DFT results

Q: What does HSE06 ΔSCF on r2SCAN geometries give for the complex formed by an yttrium atom occupying an aluminum lattice site and a lanthanum atom occupying an aluminum lattice site (Y_Al–La_Al) in sapphire (Al₂O₃) (charge 0, atom: O with 2 Al at 1.80 to 1.92 Å, 1 La at 2.15 Å and 1 Y at 2.22 Å, 2.1 Å from the defect) (remark: such values missed their lab check)?
A: The O 1s core-level shift (CLS) referenced to the ideal bulk crystal is -0.91 eV.

Task: estimate the HSE06 ΔSCF on r2SCAN geometries result for N on O's site next to a vacancy of Sc in cubic Sc2O3 (space group Ia-3) (charge +2, on the Sc site with 6 O at 2.08 to 2.16 Å, atom: O with 1 N at 1.27 Å and 3 Sc at 2.33 to 2.53 Å, 1.3 Å from the defect) (remark: such values missed their lab check).
Answer: O 1s core-level shift (CLS) referenced to the ideal bulk crystal 4.65 eV

Task: estimate the PBEsol ΔSCF on r2SCAN+rVV10 geometries result for an O atom (bonded to H and C, and to Hf of the surface; donating an H bond to O) of intact adsorbed iPrOH on fluorinated monoclinic HfO2(001), with 7.6 bridging F per nm² (coverage 0.95 per nm²) (remark: not checked against measurements; one of several forms of this termination; the surface is metastable, as it has a lower form).
Answer: O 1s BE shift vs. O bound to H and C in IPA vapor 0.29 eV

Task: estimate the PBEsol ΔSCF on HSE06 geometries result for an O atom (bonded to 2 Si at 1.63 to 1.64 Å with an angle of 143°; 4.3 Å from the defect's centre; 0.6 Å into the amorphous SiO2 from the Si0.75Ge0.25/SiO2 interface at the channel's upper face) at a Si vacancy with added H (charge 0; spin moment 1 μB; 2.7 Å into the Si0.75Ge0.25 from the Si0.75Ge0.25/SiO2 interface at the channel's upper face) in a stack of HfO2/SiO2 on Si0.75Ge0.25(001) strained to Si (remark: atoms' shifts narrowly missed their lab check; one small model of the interface; the alloy is an ordered stand-in; the mean of any spin-split line).
Answer: O 1s chemical shift relative to the same atom in the absence of the defect -0.03 eV